First-principles data

AlN(0001) after 4.0 HCl per nm² adsorb on a surface having three Al–OH and one Al–H2O per four top-layer Al atoms, in-plane supercell area: 1.00 nm2 by HSE06//r²SCAN+rVV10 (remark: a rebuilt layer, which a real surface needn't reach; the polar slab has an unscreened field; the starting surface has a lower form) → vacuum level shift relative to the unmodified surface, referenced to the electrostatic potential deep in the slab 1.01 eV
GaN(10-10) with 6.1 × 10¹⁴ OH cm⁻² replaced by Br, starting from one OH per top Ga and one H per top N, in-plane supercell area: 0.99 nm2 by RPBE//r²SCAN+rVV10 → vacuum level shift relative to the unmodified surface, referenced to the electrostatic potential deep in the slab 1.01 eV
Ge(100)-(2×1), with one H on each dimer atom, after replacing 4.7 H per nm² by F, 1.28 nm² cell by HSE06//r²SCAN+rVV10 (remark: r2SCAN+rVV10 missed its lab check on level shifts) → vacuum level shift relative to the unmodified surface, referenced to the electrostatic potential deep in the slab 1.90 eV
HF-exposed β-Si3N4(0001) with 6.0 OH/nm² and 6.0 NH/nm², after 1.3 HF/nm² had adsorbed, in-plane supercell area: 1.50 nm2 by r²SCAN+rVV10 (remark: a rebuilt layer, which a real surface needn't reach; the starting surface has a lower form) → vacuum level shift relative to the unmodified surface, referenced to the electrostatic potential deep in the slab -1.12 eV
initially bare Si(111), with adatoms and rest atoms (2×2), after adsorbing 3.9 HBr per nm², 1.53 nm² cell by HSE06//r²SCAN+rVV10 (remark: a rebuilt layer, which a real surface needn't reach; r2SCAN+rVV10 missed its lab check on level shifts) → vacuum level shift relative to the unmodified surface, referenced to the electrostatic potential deep in the slab 0.41 eV
initially bare rutile TiO2(110), after adsorbing 5.2 HBr per nm², 1.15 nm² cell by r²SCAN+rVV10 (remark: a rebuilt layer, which a real surface needn't reach; sensitive to the slab's thickness) → vacuum level shift relative to the unmodified surface, referenced to the electrostatic potential deep in the slab 0.58 eV
rearranged form of fluorinated α-Al2O3(1-102), with terminal F and bridging F, after replacing 2.5 O per nm² by 2 F each, in-plane supercell area: 1.22 nm2 by HSE06//r²SCAN+rVV10 (remark: a rebuilt layer, which a real surface needn't reach) → vacuum level shift relative to the unmodified surface, referenced to the electrostatic potential deep in the slab 0.88 eV
initially bare tetragonal SrTiO3(001), SrO-ended, after adsorbing 2.5 HBr per nm², 1.21 nm² cell by RPBE//r²SCAN+rVV10 → vacuum level shift relative to the unmodified surface, referenced to the electrostatic potential deep in the slab 3.03 eV
initially bare rutile GeO2(110), after replacing 8.4 O per nm² by S, in-plane supercell area: 1.07 nm2 by RPBE//r²SCAN+rVV10 (remark: a rebuilt layer, which a real surface needn't reach; sensitive to the slab's thickness) → vacuum level shift relative to the unmodified surface, referenced to the electrostatic potential deep in the slab 0.16 eV
hydroxylated monoclinic ZrO2 (001) slab, 7.5 bridging OH per nm², 7.5 OH per nm² replaced by Br, in-plane supercell area: 1.07 nm2 by HSE06//r²SCAN+rVV10 → vacuum level shift relative to the unmodified surface, referenced to the electrostatic potential deep in the slab 0.92 eV
(100)-(2×1) Si0.5Ge0.5 with a single H on each dimer atom, having adsorbed 2.4 HCl per nm², in-plane supercell area: 1.23 nm2 by HSE06//r²SCAN+rVV10 (remark: a rebuilt layer, which a real surface needn't reach; one random arrangement of the alloy; r2SCAN+rVV10 missed its lab check on level shifts) → vacuum level shift relative to the unmodified surface, referenced to the electrostatic potential deep in the slab 0.36 eV
diamond(111), with one H on each top C atom, after replacing 9.1 H per nm² by Cl, in-plane supercell area: 0.88 nm2 by HSE06//r²SCAN+rVV10 (remark: r2SCAN+rVV10 missed its lab check on level shifts) → vacuum level shift relative to the unmodified surface, referenced to the electrostatic potential deep in the slab 2.32 eV
3.3 HCl nm⁻² on initially bare hexagonal La2O3(0001), in-plane supercell area: 1.20 nm2 by HSE06//r²SCAN+rVV10 (remark: a rebuilt layer, which a real surface needn't reach) → vacuum level shift relative to the unmodified surface, referenced to the electrostatic potential deep in the slab 0.75 eV
hydroxylated MgO(111) surface (13.1 bridging OH per nm²) after substitution of 3.3 OH per nm² with Br, in-plane supercell area: 0.92 nm2 by RPBE//r²SCAN+rVV10 → vacuum level shift relative to the unmodified surface, referenced to the electrostatic potential deep in the slab 2.80 eV
initially bare GaAs(110), after adsorbing 0.7 HCl per nm², 1.35 nm² cell by r²SCAN+rVV10 (remark: this method missed its lab check on level shifts) → vacuum level shift relative to the unmodified surface, referenced to the electrostatic potential deep in the slab 0.24 eV
initially unpassivated InP(110) with bromine adsorbed to an areal density of 1.4 atoms/nm², in-plane supercell area: 1.47 nm2 by r²SCAN+rVV10 (remark: this method missed its lab check on level shifts) → vacuum level shift relative to the unmodified surface, referenced to the electrostatic potential deep in the slab 0.38 eV
initially bare monoclinic WO3 (001) surface at a HBr coverage of 0.9 nm⁻², in-plane supercell area: 1.08 nm2 by r²SCAN+rVV10 → vacuum level shift relative to the unmodified surface, referenced to the electrostatic potential deep in the slab 0.19 eV